DFT results

According to r2SCAN+D3(BJ), C₂H₇N₃O₂ [P-1, no. 2] (at p = 3 GPa) (remark: without LO-TO splitting) has a highest phonon wavenumber at q = 0 (without LO–TO splitting) of 3320 1/cm.
At the MACE-MPA-0 (machine-learned potential) level, NaLaNb₂O₆ [P4/mmm, no. 123] (remark: without LO-TO splitting) shows a highest phonon wavenumber at q = 0 (without LO–TO splitting) of 566 1/cm.
According to rVV10, C₆H₄S₄ [P2₁/c, no. 14] (at p = 4.5 GPa) (remark: without LO-TO splitting) has a highest phonon wavenumber at q = 0 (without LO–TO splitting) of 3172 1/cm.
According to PET-OMat-S+D3(BJ) (machine-learned potential), C6H2F4 [P21/c] (at 2 GPa) (remark: without LO-TO splitting) has a highest phonon wavenumber at q = 0 (without LO–TO splitting) of 3231 1/cm.